Calculated properties

compound  symmetry  case  theory  remark  me* [m_e]
cubic ordered Mg0.5Zn0.5Sc2Se4  F-43m  -  DFT-LDA  -  0.23
cubic Cs2KMoCl6  Fm-3m  -  DFT-LDA  -  1.92
HfSSe  -  sheet  r²SCAN  -  0.69
monoclinic TlAu3O6  C2/m  -  HISS  -  1.18
monoclinic RbMgMnCl6  C2  -  r²SCAN  doubtful  5.40
tetragonal Fr2AgAuCl6  I4/mmm  -  GGA-PBEsol  -  0.31
monoclinic Bi2STeI2  Pm  -  r²SCAN+D3(BJ)  -  0.29
rhombohedral HfSeH2  R-3m  sheet, 1L nanosheet  HSE06+D3  -  0.86